DFT results

When AlZn4Au3La2 (P-4m2, No. 115) is calculated with r2SCAN meta-GGA, the hyperbolic spectral bandwidth Δ(ħω) is 0.00 eV and the avg. Im ε_inter for λ from 800 to 2500 nm is 38.

We ran r2SCAN meta-GGA on Ca2Pt3Sn (R-3m) (remark: metallic, and in good metals electrons carry most of the heat) and found that its electronic thermal conductivity from the Wiedemann–Franz law at 300 K is 44 W/mK, its ratio of bulk modulus to shear modulus is 2.44, its longitudinal wave velocity is 4.14 km/s, its transverse elastic wave velocity vt is 2.13 km/s, its average acoustic velocity is 2.39 km/s, its Debye temperature is 262 K and its theoretical minimum κL is 0.64 W/mK.

When Pa2RaS5 (I4/mcm, No. 140) is calculated with r2SCAN+rVV10, the net magnetic moment μ is 0.25 μ_B/atom.

When Fe2(NH3)10OCl4·8NH3 (P-1, No. 2) is calculated with r2SCAN+U+rVV10, the B0 is 15 GPa.

We ran r2SCAN meta-GGA on α-beryllium sulfate and found that its average net Bader charge per Be atom is 1.78 e, its average net Bader charge per S atom is 4.17 e and its average net Bader charge per O atom is -1.49 e.

We ran r2SCAN meta-GGA on Ir2Nd5 (C2/c, No. 15) and found that its nearest-neighbour bond length d(Nd–Ir) is 2.82 Å.

We ran r2SCAN meta-GGA on Cs2KPaF8 (I-4m2) and found that its volume per atom is 20.7 Å³/atom.

When BaLa4Al5 (P4/mmm) is calculated with r2SCAN meta-GGA, the mean Ba Bader volume is 29.8 Å3, the mean La Bader volume is 25.7 Å3 and the mean Al Bader volume is 31.9 Å3.

We ran r2SCAN meta-GGA on the 193Ir Mössbauer spectrum of Sr6IrIn2 (P21/c) and found that its Ir IS vs. Ir metal is 3.21 mm/s.

We ran r2SCAN shifted to the HSE06 gap with spin–orbit coupling on Zn2BiNaF8 (Cmmm, No. 65) and found that its long-wavelength index of refraction is 1.60, its high-frequency relative permittivity is 2.56, its optical constant n at 589 nm is 1.62, its optical birefringence (λ → ∞) is 0.027, its birefringence (λ = 589 nm) is 0.027 and its V-number is 35.

When Tb4Zn5Ge6 (Cmc21) is calculated with r2SCAN meta-GGA, the resistivity–mean free path product along the worst axis is 113 ×10⁻¹⁶ Ω m².

We ran r2SCAN meta-GGA on Ga2In2Sr3 (C2/m, No. 12) and found that its ħω_p (intraband, unscreened) is 2.95 eV, its lowest principal unscreened plasma frequency is 1.38 eV, its lowest plasmon energy is 10.77 eV, its LSPR quality factor −ε′/ε″ (λ = 633 nm) is 0.04, its percentage of solar radiation absorbed by an opaque slab is 47 % and its daylight transmittance of a 10 nm film is 29 %.